Simulation summary

Within r²SCAN, the (100) surface of WMoN2 (Imm2) (5.7 Å film) (remark: doubtful: it includes the strain energy of another functional's geometry) is found to have a surface energy of 1.95 J/m².

the TiVO4 (1 0 0) surface (P-42_1m) (4.6 Å thick) was studied in PBE, where its surface energy equals 0.60 J/m².

Within PET-OMat-S (machine-learned potential), the TiNiSi4 (11-20) surface (R-3m) (5.5 Å thick) is found to have a surface energy of 1.44 J/m².

the Li2TaNbO6 (11-20) surface (R-3) (10.3 Å thick) was studied in vdW-DF-C09 (remark: doubtful: it includes the strain energy of another functional's geometry), where its surface energy equals 1.40 J/m².

The (10-10) surface of Ti2CO (R-3m) (3.5 Å film) was studied in PBEsol, where its surface energy equals 2.63 J/m².

The (010) surface of IrPtSi2 (P21/m) (3.6 Å film) was studied in PET-MAD-S 1.6 (machine-learned potential), where its surface energy equals 1.47 J/m².

Within PBE, the ScNbC2 (10-10) surface (R-3m) (5.5 Å thick) (remark: doubtful: it includes the strain energy of another functional's geometry) is found to have a surface energy of 3.52 J/m².

the thortveitite-type Cd2V2O7 (1 1 0) surface (5.5 Å thick) was studied in TPSS (remark: doubtful: it includes the strain energy of another functional's geometry), where its surface energy equals 0.37 J/m².

Within PBEsol, the (110) surface of ZrTiN2 (P4/mmm) (6.6 Å film) is found to have a surface energy of 1.47 J/m².

the FeB2 (1 0 0) surface (Pnma) (11.9 Å thick) was studied in PBEsol, where its surface energy equals 3.14 J/m².

Within PBEsol, the PdSeS (1 0 0) surface (Pca2_1) (11.7 Å thick) is found to have a surface energy of 0.64 J/m².

Within PBE, a (0 0 1)-oriented surface of villiaumite (NaF) (9.0 Å thick) (remark: doubtful: it includes the strain energy of another functional's geometry) is found to have a surface energy of 0.19 J/m².

Within PW91, the HfZrSi2 (0 1 0) surface (Pmc2_1) (10.6 Å thick) (remark: doubtful: it includes the strain energy of another functional's geometry) is found to have a surface energy of 2.24 J/m².

The (11-20) surface of Co2PBr (P-6m2) (6.4 Å film) was studied in PBEsol, where its surface energy equals 0.78 J/m².

Within WC, the ScAlN2 (11-20) surface (P3m1) (6.7 Å thick) (remark: doubtful: it includes the strain energy of another functional's geometry) is found to have a surface energy of 1.70 J/m².

the Ta2Si (1 0 1) surface (I4/mcm) (9.7 Å thick) was studied in MACE-MPA-0 (machine-learned potential), where its surface energy equals 2.51 J/m².

Within revTPSS, the gamma-LiAlO2 (0 0 1) surface (9.4 Å thick) (remark: doubtful: it includes the strain energy of another functional's geometry) is found to have a surface energy of 1.66 J/m².

Within PBE, the RuPdSi4 (11-20) surface (R-3m) (4.0 Å thick) is found to have a surface energy of 1.04 J/m².

the Co2ZnSn (1 1 0) surface (P4/mmm) (8.6 Å thick) was studied in PBEsol, where its surface energy equals 1.26 J/m².

the BaCr2As2 (1 0 1) surface (I4/mmm) (3.8 Å thick) was studied in LDA (remark: not the ground state; doubtful: it includes the strain energy of another functional's geometry), where its surface energy equals 1.27 J/m².

the Hg2SSe (11-20) surface (P3m1) (8.5 Å thick) was studied in PBE (remark: doubtful: it includes the strain energy of another functional's geometry), where its surface energy equals 0.10 J/m².

Within LDA, the MoGeSi (1 0 0) surface (I4mm) (6.6 Å thick) (remark: doubtful: it includes the strain energy of another functional's geometry) is found to have a surface energy of 2.62 J/m².

the tetragonal MoO2 (0 0 1) surface (8.0 Å thick) was studied in MACE-MPA-0 (machine-learned potential) (remark: doubtful: the cells may differ in a second way, such as a distortion that only some of them made, so their differences needn't come from the stated change), where its surface energy equals 1.79 J/m².

A (1 1 0)-oriented surface of thortveitite (Sc2Si2O7) (5.1 Å thick) was studied in PBEsol (remark: doubtful: it includes the strain energy of another functional's geometry), where its surface energy equals 1.19 J/m².

the Ga4AsSb3 (0 1 0) surface (Cm) (8.5 Å thick) was studied in r²SCAN, where its surface energy equals 0.55 J/m².

The (100) surface of ThFe2CSi (Cmcm) (7.7 Å film) was studied in r²SCAN (remark: doubtful: it includes the strain energy of another functional's geometry), where its surface energy equals 2.17 J/m².

the AuCuSn2 (10-10) surface (P-3m1) (14.7 Å thick) was studied in RPBE, where its surface energy equals 0.62 J/m².

Within MACE-MPA-0 (machine-learned potential), the (110) surface of Mg3Zn2O5 (I4/mmm) (6.4 Å film) is found to have a surface energy of 0.73 J/m².

The (11-20) surface of Pb2SeTe (R-3m) (9.0 Å film) was studied in PET-OMat-S (machine-learned potential), where its surface energy equals 0.21 J/m².

the TiNbC2 (11-20) surface (R-3m) (7.7 Å thick) was studied in PET-MAD-S 1.6 (machine-learned potential), where its surface energy equals 3.75 J/m².

the Mo3InSe3 (0001) surface (P6_3/m) (6.7 Å thick) was studied in LDA, where its surface energy equals 1.16 J/m².

the In2GaAlAs4 (0 1 0) surface (Cm) (8.4 Å thick) was studied in PET-OMAD-S (machine-learned potential), where its surface energy equals 0.59 J/m².